Computed values

At the r2SCAN level, Sr2PdCu4Ga3 (space group P-4m2) shows a resistivity × MFP, worst axis of 22.5 ×10⁻¹⁶ Ω m².
According to r²SCAN+U, Ca₂MnIrO₆ (space group C2/m) has a resistivity × MFP, worst axis of 373 ×10⁻¹⁶ Ω m² and a degree of spin polarization of the current of 100 %.
At the r²SCAN+rVV10 level, Ba3Sn2Bi3 (space group C2/m) shows a resistivity × MFP, worst axis of 62.2 ×10⁻¹⁶ Ω m².
At the r2SCAN level, Rh3Zn3Sb (space group R-3m) shows a resistivity × MFP, worst axis of 19.2 ×10⁻¹⁶ Ω m².
At the r2SCAN level, Y₂Pt₄Ge₃Sb (space group P4̄m2) shows a resistivity × MFP, worst axis of 23.7 ×10⁻¹⁶ Ω m².
According to r2SCAN, Ca₃Ni₆IrB₂ (space group R3̄m) has a resistivity × MFP, worst axis of 20.8 ×10⁻¹⁶ Ω m².
According to r2SCAN, Y5RuAg2 (space group Pbam) has a resistivity × MFP, worst axis of 34.4 ×10⁻¹⁶ Ω m².
According to r2SCAN, La₂ScSn₂ (space group P4/mbm) has a resistivity × MFP, worst axis of 58.7 ×10⁻¹⁶ Ω m² and a degree of spin polarization of the current of 14 %.
At the r2SCAN level, LaSc₄Zn₅ (space group P4/mmm) shows a resistivity × MFP, worst axis of 43.0 ×10⁻¹⁶ Ω m².
According to r2SCAN, Ca4Pd3Si (space group Pmm2) has a resistivity × MFP, worst axis of 90.4 ×10⁻¹⁶ Ω m².
According to r2SCAN, TiNb₂Ga₄ (space group I4/mmm) has a resistivity × MFP, worst axis of 43.8 ×10⁻¹⁶ Ω m².
At the r²SCAN+rVV10 level, Mo₂Te₃Se (space group Pm) shows a resistivity × MFP, worst axis of 325 ×10⁻¹⁶ Ω m².